Simulation summary

HfTiBr6Cl2 (P2) by HSE06 → calculated band gap 2.93 eV
Pt2SSe2Te (Pm), Se-site Bi (Bi_Se) (site 1 of 2), 12.5% Bi by optB88-vdW → density of states within about 0.4 eV of the Fermi level 0.273 states/eV per atom
Y2CoAgSb2 (R3m), Ag-site Mg (Mg_Ag), 1 in 4 by PBE (remark: doubtful: it includes the strain energy of another functional's geometry) → substitution energy 1.48 eV
ZnSiO3 (C2/m) by PBE → electron effective mass 0.39 electron masses
GeSiO3 (R-3) by GLLB-SC → hole mass (harmonic mean over directions) 0.633 m_e
Ge3Si5 (P1), Si-site B (B_Si) (site 5 of 5), 1 in 20 by vdW-DF (remark: doubtful: it includes the strain energy of another functional's geometry) → substitution energy 0.79 eV
Ti2RuOs (Fm-3m) by PBEsol → formation energy -0.74 eV per atom
HgCd2S2Se(11-20) slab (P3m1), 4.3 Å film by HSE06 → calculated smallest direct gap 2.610 eV
PtNiSi2 (Pmn21) by PBE → density of states within about 0.4 eV of the Fermi level 0.295 states/eV per atom
TiIrSi(010) slab (Pnma), 5.8 Å film by PBEsol → surface energy 2.72 J/m²
titanium (Ti), (0001)-oriented film, about 9 Å thick, with Ta for the outermost Ti by PBEsol → density of states within about 0.2 eV of the Fermi level 1.743 states/eV per atom
Zr2PtZn (P4mm), Al substituting for Zn, 25% Al by LDA → density of states within about 0.4 eV of the Fermi level 0.598 states/eV per atom
TiNbCN(11-20) slab (R3m), 4.6 Å film by r2SCAN → density of states within about 0.2 eV of the Fermi level 0.460 states/eV per atom
Cs4HfZrI7Br5 (P1) by PBE (remark: doubtful) → electron effective mass 1.17 electron masses
VSiC2 (P3m1), neutral antisite Si on the C sublattice (Si_C) (next to 4 V), 32-atom cell, from the pure elements by PBEsol (remark: doubtful: it includes the strain energy of another functional's geometry) → formation energy 2.10 eV
Ga4TeSe3 (P2/m), sheet, 1 layer by PBE+rVV10L (remark: doubtful: it includes the strain energy of another functional's geometry) → formation energy -0.45 eV per atom
HfZrN2I2 (R3m), 2D form, 2 layers by PBE+D3(BJ) → mean distance to the nearest neighbour 2.451 Å, height between the outermost atoms 17.36 Å, mean spacing of the layers 10.41 Å
Pb2Sn4Se3Te3 (P2/m), neutral Se-on-Pb antisite (next to 4 Se and 2 Te), 24-atom cell, from the pure elements by LAK → formation energy 1.96 eV
Sc2InGaAl2N6 (Amm2) by LDA → hole mass (harmonic mean over directions) 0.605 m_e
chalcopyrite Ga2PAs (I-42d), (110) surface, 17.7 Å film by HSE06@PBE → calculated band gap 1.56 eV; vs observed: bulk GaP0.5As0.5 (alloy, F-43m): band gap = 2.05 eV
Sn3PbSSe2Te (Pmmm) by PET-OMat-S (machine-learned potential) (remark: doubtful: the cell and its end members may not have kept one structure) → energy of mixing from Pb4SSe2Te and Sn4SSe2Te in the Pmmm structure -2.986 meV/atom
B1 scandium nitride(001) slab, 15.8 Å film by PBE0 → calculated smallest direct gap 1.646 eV; vs observed: bulk ScN (rock-salt, Fm-3m): smallest direct gap = 2.1 eV
I3ClF12 (Cm) by PET-MAD-S 1.6+D3(BJ) (machine-learned potential) → bulk modulus 20 GPa
NaMoSO (R3m) by PBEsol → volume 13.4 Å³ per atom